{"formula": "the Σ41 (540)[001] symmetric tilt grain boundary in fcc Cu", "xc": "PBEsol + Landauer transport", "remark": "the same calculation in r2SCAN missed its lab check; a lower structure may exist; may depend on the cell's size", "specific resistance [fΩ m²]": 0.0576, "mean electron reflection probability [%]": 6.31, "Landauer conductance per area [×10¹⁵ S/m²]": 1.097}
{"formula": "45° asymmetrical (-3 0 -1)//(5 -3 4) boundary in C11b-structured MoSi2", "xc": "LAK + Landauer transport", "remark": "the same calculation in r2SCAN missed its lab check on pure metals' clean boundaries; sensitive to the cell, as the crystal has few channels; a form of nearly equal energy has another resistance", "specific resistance [fΩ m²]": 35.3, "mean electron reflection probability (incident from the (-3 0 -1) grain) [%]": 78.5, "mean electron reflection probability (incident from the (5 -3 4) grain) [%]": 79.5, "Landauer conductance per area [×10¹⁵ S/m²]": 0.02238}
{"formula": "asymmetric 21.8° grain boundary (1 -5 3)/(1 -17 5) (Σ21) in CsCl-type NiAl", "xc": "PBEsol + Landauer transport", "remark": "the same calculation in r2SCAN missed its lab check on pure metals' clean boundaries; may depend on the cell's size; may not be converged", "specific resistance [fΩ m²]": 0.619, "mean electron reflection probability (incident from the (1 -5 3) grain) [%]": 39.7, "mean electron reflection probability (incident from the (1 -17 5) grain) [%]": 37.6, "Landauer conductance per area [×10¹⁵ S/m²]": 0.6249}
{"formula": "junction of one Al-terminated and one Al2-terminated θ-CuAl2(110) electrode separated by a layer of B with an areal density of 8.2 atoms nm⁻²", "case": "sequence from the lowest layer up, close-packed atomic rows parallel to each other", "xc": "r²SCAN + Landauer transport", "remark": "this method missed its lab check on sharp joins of pure metals; an idealized interface; may not be converged; a lower structure may exist", "specific resistance [fΩ m²]": 0.705, "mean electron reflection probability [%]": 38.7, "Landauer conductance per area [×10¹⁵ S/m²]": 0.5489}